{"formula": "CoIn2Cu", "sg": "P4/mmm", "xc": "LDA", "remark": "not the ground state", "total magnetic moment per atom [μB/atom]": 0.14}
{"formula": "Cd2HfSnO6", "sg": "R3, #146", "xc": "PBEsol", "static relative permittivity": 21.3}
{"formula": "InGa3As2Sb2", "sg": "Amm2", "xc": "r²SCAN", "heat of formation [eV/atom]": -0.29}
{"formula": "BaRaCaWO6", "sg": "F-43m, #216", "xc": "vdW-DF2", "Voigt–Reuss–Hill shear modulus [GPa]": 61.89, "Young's modulus (Voigt–Reuss–Hill average) [GPa]": 155.5, "single-crystal elastic constant C11 [GPa]": 199.2, "single-crystal elastic constant C12 [GPa]": 60.05, "single-crystal elastic constant C44 [GPa]": 57.25}